{"formula": "tetragonal Al3BN2P2", "sg": "P-4m2", "xc": "r2SCAN", "remark": "doubtful", "electron effective mass [m₀]": 0.37}